Calculated properties

- amorphous Al2O3 with 7.2×10¹⁴ OH/cm², bis(ethylcyclopentadienyl)ruthenium adsorbed on a full inhibitor layer of bis(dimethylamino)dimethylsilane (bound by SiMe2(NMe2)2 + H* → SiC4H12N* + C2H7N; 1.8 per nm²), 1.11 nm² cell: HSE06-D3(BJ)//r2SCAN+rVV10 (remark: not checked against measurements; one patch of a glass that a learned potential made; the slab has a lower form) energy of molecular adsorption, with negative values meaning bound -0.77 eV